Task: estimate the DFT-r2SCAN result for Ag3F8(10-1) (space group P21/c).
Answer: surface energy 0.24 J/m²

Q: What does DFT-r2SCAN give for dimagnesium nickel tetrahydride (space group Imm2)?
A: The density is 2.85 g/cm³, the energy above competing phases is 39 meV/atom and the cohesive energy is 2.75 eV/atom.
As measured, Mg2NiH4 (C2/c) has a density of 2.72 g/cm³.

Q: What does DFT-r2SCAN give for TiCo6Ge6 (space group P6/mmm)?
A: The shear modulus is 113 GPa and the Young's modulus is 283 GPa.

Task: estimate the r2SCAN+U result for BaSrMgWO6 (space group F-43m).
Answer: calculated least direct gap 3.48 eV